First-principles data

formula	symmetry	case	functional	remark	result
orthorhombic GeSbTe	Pnna, no. 52	isolated sheet, thickness 1 layer	rev-vdW-DF2	-	hole mass (harmonic mean over directions) 0.610 m_e
monoclinic PdSe6Cl2	P2_1/c, no. 14	neutral Cl_Pd, 36-atom supercell	PBE0-1/3	doubtful	theoretical widest gap near the Fermi level 1.562 eV
Al6C3N2	R-3m	V substituting for Al (next to 1 N), 1 in 24	r²SCAN	-	lattice constant a 3.261 Å; lattice constant c 40.21 Å; mean distance from the doped site to its nearest neighbour 1.861 Å; change in volume per atom 0.183 %
monoclinic Nb3WS8	Cm, no. 8	-	HISS+SOC	-	density of states within about 0.4 eV of the Fermi level 0.450 states/eV per atom
monoclinic Zn3Ta2O8	C2/c, no. 15	Ga_Zn (site 2 of 2), sublattice concentration 1/6	GGA-PBEsol	-	substitution energy 1.02 eV
orthorhombic BaSn2O3	Cmcm, no. 63	-	MACE-MPA-0 (machine-learned potential)	-	volume 21.8 Å³ per atom
orthorhombic CdHgO2	Pmmn, no. 59	-	rev-vdW-DF2	-	formation energy -0.73 eV per atom
orthorhombic HfZr3N2	Cmmm, no. 65	-	BEEF-vdW	-	density of states within about 0.4 eV of the Fermi level 0.497 states/eV per atom
monoclinic MgCd2Zn2S5(010)	Cm, no. 8	7.9 Å slab	GGA-PBEsol	-	ionization potential 6.14 eV
WIr2Al8	Immm	(001) surface, 16.5 Å film	r²SCAN+SOC	-	density of states within about 0.2 eV of the Fermi level 0.330 states/eV per atom
Pt8Cu	I4/mmm	-	GGA-PBEsol	-	theoretical band gap 0.00 eV
rock-salt SrS	Fm-3m	(110) surface, 4.2 Å film	rVV10	doubtful: it includes the strain energy of another functional's geometry	surface energy 0.86 J/m²